Calculated properties

Formula  Symmetry  Theory  Result
LaRuBH  P4/nmm  r2SCAN  formation energy -0.60 eV/atom
Ra2SbTe2F3  Aem2  rev-vdW-DF2  density 6.47 g/cm³